Simulation summary

1. MoN (Pnma), Zn migration by the vacancy mechanism, on Mo's site, paired with a vacancy of Mo, axes b < c < a: DFT-r2SCAN (remark: not checked against measurements; the perfect host can distort, which makes this less sure; a structure wasn't relaxed in its final electronic state; activation energies built on it missed their lab check) migration barrier (along [010]) 2.95 eV, upper bound on the migration barrier (within the (100) plane) 3.03 eV, upper bound on the migration barrier (in all three dimensions) 3.53 eV, top of the highest hop in which the guest moves (above the lowest guest-vacancy pair) 0.19 eV
2. NbN (P-6m2), Cr migration by the vacancy mechanism, on Nb's site, paired with a vacancy of Nb: optB86b-vdW on r²SCAN geometries (remark: not checked against measurements; activation energies built on it missed their lab check) migration barrier (within the (001) plane) 2.69 eV, upper bound on the migration barrier (in all three dimensions) 3.27 eV, top of the highest hop in which the guest moves (above the lowest guest-vacancy pair) 1.93 eV